Computed values

HSE06-D3(BJ) on r2SCAN+rVV10 geometries run on one N2 molecule on free-standing monolayer h-BN with a 13-atom hole (the three rings about one B) whose 9 rim atoms each carry one H (remark: r2SCAN+rVV10 missed its lab check on the few such cases measured) finished: physisorption binding energy E_b (negative for a bound state) = -0.132 eV